{"formula": "hexagonal K₅Au₃Hf₄O₁₂", "sg": "P-62m, No. 189", "xc": "hybrid DFT (HSE06)", "calculated bandgap energy [eV]": 2.8}
{"formula": "orthorhombic Ba₂La₂GeS₃", "sg": "Pmma, No. 51", "xc": "r2SCAN+rVV10", "cell volume per atom [Å^3/atom]": 30}
{"formula": "AcAl2", "sg": "I41/amd", "xc": "DFT (r2SCAN)", "cell volume per atom [Å^3/atom]": 28}
{"formula": "rock-salt ScN", "sg": "Fm-3m", "xc": "hybrid DFT (HSE06)", "calculated bandgap energy [eV]": 0.9, "experiment": "band gap = 0.9 eV"}